1. Ca2YWO6 (P21/c): r²SCAN+U shifted to the HSE06 gap long-wavelength refractive index 2.12, optical dielectric constant 4.51, refractive index n (λ = 589 nm) 1.93, long-wavelength birefringence 0.048, birefringence at 589 nm 0.220, direct absorption edge (α = 1 μm⁻¹) 1.70 eV
2. C22H28F2O9 (C2): r²SCAN+rVV10 shifted to the HSE06 gap long-wavelength refractive index 1.63, optical dielectric constant 2.66, refractive index n (λ = 589 nm) 1.66, long-wavelength birefringence 0.144, birefringence at 589 nm 0.160, Abbe number Vd 35